Computed values

| compound | symmetry | functional | energy of formation [eV per atom] |
|---|---|---|---|
| F6 Na2 Rh1 | P3̄1m, no. 162 | r2SCAN meta-GGA | -2.4 |
| NaSr3SiS3 | I-43m | r2SCAN meta-GGA | -1.8 |